With PET-MAD-S 1.6 (machine-learned potential), we obtain for Mg2CdO3 in P-3m1 (+0.8% biaxial strain in the (10-10) plane) a κl,avg (300 K) of 8.447 W/(m K), a lattice thermal conductivity perpendicular to the c axis at 300 K of 9.329 W/(m K), a κph ∥ c at 300 K of 6.684 W/(m K) and an isotopically pure lattice thermal conductivity κ_pure at 300 K, averaged over x, y and z of 8.670 W/(m K).
With DFT (r2SCAN), we obtain for LiVPtZn in F-43m a theoretical VBM–CBM gap of 0.24 eV.
With optB88-vdW, we obtain for SrMgAg2Zn2 intermetallic in P-3m1 a ΔEf of -0.29 eV per atom.
With hybrid DFT (HSE06), we obtain for lithium thallium gallium selenide (Li2TlGaSe4) in I-4 a theoretical VBM–CBM gap of 2.16 eV.
Calculations on IrPt3Rh4 in R-3m with PET-OMat-S (machine-learned potential) yield an average volume per atom of 14.7 Å3/atom.
Calculations on Ba3MgZn2Cu6 intermetallic in C2/m with PET-OMAD-S (machine-learned potential) yield an average volume per atom of 22.4 Å3/atom.
With DFT-PBEsol, we obtain for Br2 Cl1 In2 Rb1 in I4/mmm a mean electronic dielectric constant ε∞ of 5.117 and an isotropically averaged refractive index n(λ → ∞) of 2.262.
Calculations on In2 S1 Si1 Te2 in P3m1 with DFT-PBEsol (remark: doubtful: it relaxed to a cell whose proportions differ from the given one's by over 8%) yield a lowest zone-center optical phonon frequency (negative if imaginary) of 48.77 1/cm.
Calculations on Cd3BeS2Te2 in R3m with DFT (r2SCAN) yield a theoretical minimum vertical band gap of 0.461 eV.
With DFT-PBEsol, we obtain for Br1 Fr6 I1 Se2 in P-6m2 (remark: without LO-TO splitting) a highest optical phonon frequency at Γ of 141 1/cm.
Calculations on SrMgCd5 intermetallic in I-4m2 with DFT (r2SCAN) yield a ΔEf of -0.25 eV per atom.
With DFT (LDA), we obtain for Ag2 I4 Te1 in I4/m a theoretical minimum vertical band gap of 1.442 eV.
Calculations on iron cobalt platinum nitride (FeCo2PtN) in P4/mmm with hybrid DFT (HSE06) yield a density of states within about 0.2 eV of the Fermi energy of 0.237 states/eV per atom, a spin polarization around the Fermi energy of -54.10 %, a shear modulus (VRH average) of 93.47 GPa, a Hill Young's modulus EH of 238.6 GPa, a C11 of 327.7 GPa and a C12 of 121.5 GPa.
Calculations on lead mercury selenide (PbHg4Se5) in Imm2 with GW (G0W0 from r2SCAN) yield a theoretical minimum vertical band gap of 1.114 eV.
With DFT (LDA), we obtain for rubidium potassium thallium iodide (Rb2KTlI4) in P2/m an average volume per atom of 41.9 Å3/atom.
With r2SCAN+D4, we obtain for magnesium copper silver antimonide (Mg2CuAgSb2) in P-4m2 (remark: doubtful: it includes the strain energy of another functional's geometry) a mixing enthalpy with respect to F-43m MgAgSb and F-43m MgCuSb of 5.683 meV/atom.
With DFT-PBEsol, we obtain for Hg1 Mg1 Se2 Te2 Zn2 in C2 a ΔEf of -0.54 eV per atom.
With DFT (r2SCAN), we obtain for sodium lithium beryllium antimonide (NaLiBe2Sb2) in P-3m1 (uniaxially strained by +2.4% along [11-20]) an applied uniaxial stress (σ > 0 for tension) of 2.232 GPa.
Calculations on scandium nitride (Sc5N4) in R-3m with optB88-vdW (remark: doubtful: it includes the strain energy of another functional's geometry) yield a ΔEf of -2.03 eV per atom.
With SevenNet-l3i5+D3(BJ) (machine-learned potential), we obtain for Br4 Ca2 Cd1 I2 in C2/m an average volume per atom of 33.6 Å3/atom.
With DFT (r2SCAN), we obtain for Sr4Zn in I4/mmm a ΔEf of -0.07 eV per atom.
With DFT-PBEsol, we obtain for Ag4 Au2 Nb1 S8 Ta1 in P-4m2 (under biaxial strain of -3% in the (001) plane) a strain energy of 11.47 meV/atom and an average in-plane normal stress (+ tensile, − compressive) of -2.516 GPa.
With DFT-PBEsol, we obtain for CuPt intermetallic in Pmma an average volume per atom of 13.3 Å3/atom.
With DFT (r2SCAN), we obtain for rhombohedral aluminum carbide ([0001], [11-20] shear strain component = +3.6%) a total (electronic + ionic) dielectric constant of 16.1.
Calculations on titanium vanadium carbide (Ti2VC3) in P4/mmm with hybrid DFT (HSE06) (remark: doubtful: it includes the strain energy of another functional's geometry) yield a ΔEf of -0.86 eV per atom.
With optB86b-vdW, we obtain for B2 Ga3 Sb5 in R3m a theoretical VBM–CBM gap of 0.00 eV.
With hybrid DFT (HSE06), we obtain for Na2CdZn3AlGaO8 in P1 an electron effective mass m* of 0.32 m0.
With SCAN+rVV10, we obtain for GaAlTeSSe in P1 a ΔEf of -0.71 eV per atom.
Calculations on La3Zn2Ga intermetallic in P4/mmm with DFT (r2SCAN) yield an average volume per atom of 26.6 Å3/atom.
With MN15, we obtain for barium lead oxide (BaPb3O4) in I4mm (uniaxially strained by +0.75% along [100]) a theoretical minimum vertical band gap of 4.495 eV.
Calculations on W5Mo4 intermetallic in I4/mmm with r2SCAN+D3(BJ)-ATM+SOC yield a density of states within about 0.2 eV of the Fermi energy of 0.438 states/eV per atom.
With DFT-PBEsol, we obtain for Al1 Cd1 Sb1 Se1 in R3m (in the unit cell of CdAlSbS) (remark: doubtful) a mean electronic dielectric constant ε∞ of 9.405 and an isotropically averaged refractive index n(λ → ∞) of 3.067.